DFT results

r²SCAN+rVV10 predicts that rhombohedral PbZn(OH)₆ (R-3, #148) has a density of 5.12 g/cm³ and a cohesive energy of 3.72 eV/atom.